DFT results

Formula; Space group; Method; Remark; B/G ratio; Longitudinal acoustic velocity [km/s]; Shear-wave speed cs [km/s]; vm [km/s]; Debye temperature [K]; Glass limit of κ_lat [W/(m·K)]
NaCaScCl₆; P3̄1c, trigonal; r2SCAN+rVV10; -; 2.13; 4.22; 2.26; 2.53; 256; 0.56
Sr3LaMn4O10; Pm; r2SCAN+U; metallic, and in good metals electrons carry most of the heat; 1.61; 6.16; 3.59; 3.99; 506; 1.4